Calculated properties

Calculations on ZnRh2SiS6 (Cm, No. 8) with r2SCAN+rVV10 yield a calculated least direct gap of 1.06 eV.
Calculations on simple hexagonal elemental tin with r2SCAN+U+rVV10 yield a net moment of 0.00 μB/atom.
With DFT-r2SCAN, we obtain for CaRu2Se5 (Pc) a density of 6.43 g/cm³, an energy above competing phases of 218 meV/atom, a cohesive energy of 4.17 eV/atom and a states at Fermi level of 0.12 per eV per atom.
With DFT-r2SCAN, we obtain for a (010)-oriented surface of ordered Ga1.5Al0.5O3 (P-1, No. 2) a surface energy of 0.75 J/m2.
With G₀W₀@r2SCAN (with r2SCAN's spin-orbit coupling added), we obtain for ordered AlGeTe0.5Se0.5 (R3m, No. 160) a calculated least direct gap by G0W0 with spin-orbit coupling of 1.76 eV and a calculated excess of the least direct gap over the band gap by G0W0 with spin-orbit coupling of 0.05 eV.
Calculations on HgSnAs2 (I-42d, No. 122) with r2SCAN with spin-orbit coupling yield an inversion energy by r2SCAN (negative if inverted) of -1.07 eV.
With r2SCAN+rVV10, we obtain for HfZnP (P3, No. 143) a density of 8.89 g/cm³, a cohesive energy of 4.85 eV/atom and a states at Fermi level of 0.321 per eV per atom.
With DFT-r2SCAN, we obtain for MnGa (I41/amd) a density of 7.35 g/cm³, a cohesive energy of 3.24 eV/atom and a states at Fermi level of 0.297 per eV per atom.
Calculations on tellurium disulfide (TeS2) (C2, No. 5) (light: 520, lifetime: 1, gap: HSE06, bands: semilocal) with a photovoltaic cell's simulation (drift-diffusion, with HSE06's gap and AMSET on r2SCAN's bands) yield a cell efficiency under the laser at 520 nm of 46.5 %, an open-circuit voltage under the laser at 520 nm of 1.32 V, a short-circuit current per watt under the laser at 520 nm of 412 mA/W and a fill factor under the laser at 520 nm of 86 %.
Calculations on BaIr2 (P4332, No. 212) with DFT-r2SCAN yield a calculated band gap of 0.00 eV.
With r2SCAN+rVV10, we obtain for Li5MgSbTe2 (P-3m1, No. 164) a shear modulus of 22 GPa and a Young's modulus of 54 GPa.
With DFT-r2SCAN, we obtain for a (130)-oriented surface of YFe4Si2 (Pnnm, No. 58) a work function of 4.06 eV.
With DFT-r2SCAN, we obtain for SrCa2Fe2O5Cl2 (I4/mmm) a bulk modulus of 72 GPa.
With DFT-r2SCAN, we obtain for CaY2Ag2O5 (R-3m) an energy of formation of -2.38 eV/atom.
With r2SCAN+rVV10, we obtain for CoAgAs (P-62m, No. 189) a density of 9.11 g/cm³, an energy above competing phases of 319 meV/atom, a cohesive energy of 3.57 eV/atom and a states at Fermi level of 0.43 per eV per atom.
Calculations on MnTiTe2 (Pnma, No. 62) with r2SCAN+rVV10 yield a net moment of 0.00 μB/atom.
Calculations on WMoN4 (Pmmn) with r2SCAN+rVV10 yield an energy of formation of -0.47 eV/atom.
With HSE06+D3, we obtain for RuPoBr6 (P-31c, No. 163) a calculated band gap of 1.86 eV.
With r2SCAN+rVV10, we obtain for Rb2Sr2Au3Bi (R-3m) a density of 7.67 g/cm³, an energy above competing phases of 120 meV/atom, a cohesive energy of 3.03 eV/atom and a states at Fermi level of 0.04 per eV per atom.
Calculations on a (100)-oriented surface of NbFeBe4 (F-43m, No. 216) with DFT-r2SCAN yield a surface energy of 2.74 J/m2.
Calculations on Tl2Hg3Cd5Te9 (Cm, No. 8) with r2SCAN+rVV10 yield a net moment of 0.00 μB/atom.
Calculations on MnFe3In4O12 (P63/mmc, No. 194) with r2SCAN+U yield a bulk modulus of 186 GPa.
With r2SCAN+rVV10, we obtain for GaSi2Sb (Pmm2, No. 25) a volume of 24.0 Å³/atom.
Calculations on Cu3Zn2O5 (P2) with DFT-r2SCAN yield a volume of 11.2 Å³/atom.